Calculated properties

We ran r²SCAN on CeLiSbO [P4/nmm, #129] and found that its occupation n_5p per Sb atom is 4.0, its DOS-weighted average of E − EF over occupied Sb 5p states is -1.75 eV, its occupation n_2p per O atom is 4.6 and its DOS-weighted average of E − EF over occupied O 2p states is -4.72 eV.
We ran r²SCAN on Cr4MnCdSe8 [F-43m, #216] and found that its occupation n_4d per Cd atom is 10, its band center ε_4d − E_VBM of occupied Cd states is -8.67 eV, its occupation n_3d per Mn atom is 5.3, its band center ε_3d − E_VBM of occupied Mn states is -3.35 eV, its occupation n_3d per Cr atom is 4.7 and its band center ε_3d − E_VBM of occupied Cr states is -2.30 eV.
When C12H8CuI2N2O4 [P21/c] is calculated with r2SCAN+rVV10, the occupation n_2p per C atom is 2.5, the band center ε_2p − E_VBM of occupied C states is -5.42 eV, the occupation n_2p per O atom is 4.7, the band center ε_2p − E_VBM of occupied O states is -3.78 eV, the occupation n_5p per I atom is 5.0 and the band center ε_5p − E_VBM of occupied I states is -1.70 eV.
When WRb2Br2F4 [I4/mmm, #139] is calculated with r2SCAN+U+rVV10, the occupation n_2p per F atom is 5.6 and the band center ε_2p − E_VBM of occupied F states is -4.77 eV.
We ran r²SCAN on Pd4AgSe8 [F-43m, #216] and found that its occupation n_4d per Ag atom is 9.7, its DOS-weighted average of E − EF over occupied Ag 4d states is -4.52 eV, its occupation n_4d per Pd atom is 8.7, its DOS-weighted average of E − EF over occupied Pd 4d states is -4.24 eV, its occupation n_4p per Se atom is 4.4 and its DOS-weighted average of E − EF over occupied Se 4p states is -3.57 eV.
We ran r2SCAN+rVV10 on NpSc3K3S8 [R-3m, #166] and found that its occupation n_3p per K atom is 6.0, its band center ε_3p − E_VBM of occupied K states is -13.61 eV, its occupation n_3d per Sc atom is 1.6, its occupation n_6d per Np atom is 2.4, its occupation n_5f per Np atom is 3.9 and its band center ε_5f − E_VBM of occupied Np states is -0.80 eV.
When K2ScCO7P [P2_1/m, #11] is calculated with r²SCAN, the occupation n_3p per K atom is 6.0, the band center ε_3p − E_VBM of occupied K states is -11.48 eV, the occupation n_3d per Sc atom is 1.1, the band center ε_3d − E_VBM of occupied Sc states is -3.30 eV, the occupation n_2p per C atom is 1.4 and the band center ε_2p − E_VBM of occupied C states is -5.37 eV.
We ran r²SCAN on Zn3Au4AgLa2 [P-4m2, #115] and found that its occupation n_5d per Au atom is 9.7, its DOS-weighted average of E − EF over occupied Au 5d states is -4.89 eV, its occupation n_3d per Zn atom is 10 and its DOS-weighted average of E − EF over occupied Zn 3d states is -7.51 eV.